Y2Zn3Sn3 (space group Pmmm) by DFT (r2SCAN) -> N(EF) with SOC 0.38 per eV per atom
Zr2BiAs (space group P6_3/mmc) by DFT (r2SCAN) -> N(EF) with SOC 0.27 per eV per atom
NaTlN (space group C2/m) by DFT (r2SCAN) -> N(EF) with SOC 0.35 per eV per atom
Ru2AlSn (space group Fm-3m) by DFT (r2SCAN) -> N(EF) with SOC 0.32 per eV per atom